Calculated properties

Compound, Case, Theory, Remark, Result
clean Mo(110) surface, "tetrakis(dimethylamido)molybdenum adsorbed on a full inhibitor layer of acetic acid (bound by AcOH → C2H3O* + O* + ½ H2; 3.9 per nm²), less one molecule per cell,, 1.54 nm² supercell", transition-state theory on optB88-vdW//r2SCAN+rVV10, "not checked against measurements; each molecule is taken to wait as the bound ion; its electronic state is in doubt; the adsorbed precursor is ionized, so this holds only at about one per cell; with estimated vibrations", Arrhenius activation energy of molecular desorption (250 °C) 1.65 eV; log10 of the rate constant of molecular desorption in s⁻¹ (150 °C) -1.1; log10 of the rate constant of molecular desorption in s⁻¹ (250 °C) 2.7; log10 of the rate constant of molecular desorption in s⁻¹ (350 °C) 5.3
gas-phase reaction Sn(OAc)2 → Sn(OAc) + OAc, -, PBE0-D3(BJ), not checked against measurements, bond dissociation enthalpy at 298 K 386.6 kJ/mol; reaction entropy at 298 K and 1 bar 188 J/(mol K)
gaseous CuBr2, name: copper dibromide, CCSD(T)//ωB97X-D3(BJ), not checked against measurements; a ground state's spin is unsure, adiabatic ionization energy 9.96 eV
"hexafluoroacetylacetone (enol) adsorbed on bare CoSi2(111), ending in a Si-Co-Si trilayer", 0.91 intact molecules per nm², rev-vdW-DF2, -, shortest bond from adsorbate O to surface Si 1.73 Å
the gas-phase reaction Pt(CH3)3Cp → Pt(cyclo[CCHCHCHCH])(CH3)2 + CH4, -, ωB97M(2)//PBE0-D3(BJ), not checked against measurements, reaction enthalpy at 298 K 193.7 kJ/mol
defect-pyrochlore NaTaO3, stress-free, r2SCAN+rVV10, not checked against measurements; the defect-pyrochlore cell's phonons weren't tested, energy relative to the perovskite phase 644.6 meV per formula unit
ZrBr4 adsorbed on Si-terminated ZrSi2(021) (axes c < a < b), -, detailed balance with unit sticking on optB88-vdW//rev-vdW-DF2, the same calculation in rev-vdW-DF2 missed its lab check on binding energies, log10 of the desorption rate constant in s⁻¹ (200 °C) 0.2; log10 of the desorption rate constant in s⁻¹ (300 °C) 3.2; log10 of the desorption rate constant in s⁻¹ (400 °C) 5.3
first intermediate in the aqueous oxidation of the Ge-Ge bond of GeF3-GeH3 (a cluster model of germanium) by HO2⁻, "3 further explicit waters, etchant at 1 mol/L, multistep oxidation; at this point: adduct", B3LYP-D4/C-PCM, -, Ge-Ge distance (bond to the leaving group) 2.438 Å; Ge-O distance (new bond) 1.853 Å; angle between the new bond and the bond to the leaving group 128 degrees
Si3N4/GaN stack with interfaces on the polar GaN faces, Si atom (bonded to 1 H at 1.47 Å and 3 N at 1.69 to 1.74 Å; 5.1 Å into the amorphous Si3N4 from the interface at the N face (000-1) of GaN) in a stack, HSE06, one small model of the interface, intrinsic-atomic-orbital (IAO) charge of Si (ground state) 1.24 e
CH2OH* dissociation to CHOH* + H* at the (110) surface of tungsten, -, rev-vdW-DF2, this method missed its lab check, activation barrier from the adsorbed reactant 0.50 eV
an isolated pair of neutral Ar and Te atoms, "lowest electronic state found, classical scattering by the repulsive part of the potential, Te striking Ar at rest, by laboratory energy", scalar-relativistic r2SCAN, not checked against measurements, nuclear stopping cross section (at 419 eV) 728 eV Å²; nuclear stopping cross section (at 1258 eV) 1290 eV Å²; nuclear stopping cross section (at 4194 eV) 2160 eV Å²; nuclear stopping cross section (at 12582 eV) 3140 eV Å²
β-Si3N4(0001) with NH2 and NH coverages of 6.0 and 6.0 nm⁻², "band of the antisymmetric N-H stretch of weakly hydrogen-bonded NH2 bonded to Si (3 modes per cell) at the reacting site after the step N-H* + SiMe3(NMe2) → N-SiMe2(NMe2)* + CH4, cell area 1.5 nm²", PBEsol, such values missed their lab check in r2SCAN+rVV10; the product may have lower forms, harmonic wavenumber (intensity-weighted mean) 3508 cm-1
reaction AlH(Cp)* → Al(Cp)* + H* on Al-terminated Al3Ti(110), -, harmonic transition-state theory on r2SCAN+rVV10//rev-vdW-DF2, the same calculation in rev-vdW-DF2 missed its lab check on barriers, "log10 of the forward rate constant in s⁻¹ (200 °C) 9.8; log10 of the forward rate constant in s⁻¹ (300 °C) 10.4; log10 of the forward rate constant in s⁻¹ (400 °C) 10.9; log10 of the backward rate constant in s⁻¹ (300 °C, per site at unit coverages) 9.9"
clean TiN(100), "reaction RuO4 → RuO3* + O* at a full inhibitor layer of benzenethiol (bound by PhSH → C6H5S* + ½ H2; 2.8 per nm²), less one molecule per cell,, 1.78 nm² supercell", optB88-vdW//r2SCAN+rVV10, "not checked against measurements; from a constrained structure, not a true saddle; the inhibitors move aside, over an unknown barrier", "transition-state energy (relative to the separated reactants) -6.61 eV; shift of the transition-state energy by the inhibitor (inhibited less uninhibited surface, each at its best site) -0.54 eV"
Ta(NtBu)(NMe2)3 adsorbed on α-cristobalite SiO2(101) with 4.9 single silanols per nm², 0.61 intact molecules per nm², r2SCAN+rVV10, "at best metastable, as a reacted form is lower in r2SCAN+rVV10", net Bader charge on the adsorbate 0.11 e; vacuum level shift on adsorption -0.72 eV
"Si(100)-(2×1) with two H atoms per dimer, one at each end", "O atom (in C2H5O; bonded to C, and to Si of the surface) of reacted MeCHO (turned into C2H5O (with H from the slab, on Si)), θ = 0.85 nm⁻²", r2SCAN on r2SCAN+rVV10 geometries, other products may be lower, "Bader charge of O (ground state) -1.39 e; Bader charge of O (with the core hole, counting its charge) -0.81 e; adsorbate's gain of Bader electrons with the core hole (which overstates the charge transfer) 0.22"